DFT results

Calculations on SnSi₂ (C2/m) with r2SCAN yield a polycrystalline transverse sound velocity of 3.543 km/s and a Debye temperature from elastic constants of 402.4 K.